ordered Al0.625Ga0.375P0.875Sb0.125 (Cm, no. 8) | SevenNet-0 (machine-learned potential) | formation energy per atom: -0.49 eV/atom
SnS2, sheet | DFT (PBE) | electron affinity χ: 5.23 eV
Ga2AlN3(010) surface (Imm2, no. 44), film 14.3 angstroms in thickness | revPBE | electron affinity χ: 3.66 eV
PtGe2(010) surface (Pnnm, no. 58), film 6.2 angstroms in thickness | DFT (PBE) | computed bandgap: 0.00 eV; vs expt.: bulk PtGe2 (Pnnm): band gap 0 eV (metallic, no gap)
AlN(110) surface (F-43m, no. 216), film 4.6 angstroms in thickness | PBE+D3(BJ) | ionization potential: 5.11 eV; vs expt.: AlN (P63mc): ionisation energy 9.5 eV (air-exposed epitaxial film, unchanged after sputter and anneal, synchrotron ARUPS)
ordered Ga0.25Al0.75, film, in (100) orientation,, thickness ≈ 13 Å, indexed as {211} in the underlying cubic cell | DFT (PBEsol) | near-Fermi-level density of states (DOS, window half-width ≈ 0.2 eV): 0.414 states/eV per atom
ordered InP0.5As0.5(11-20) surface (P3m1, no. 156), film 8.4 angstroms in thickness | optB88-vdW | ionization potential: 5.27 eV
Heusler LiAg2Sn(110) surface, film 9.3 angstroms in thickness | DFT (PBEsol) | average nearest-neighbor distance: 2.774 angstrom | extent of the slab's atomic coordinates along the surface normal: 7.703 angstrom | minimum distance between any two atoms: 2.754 angstrom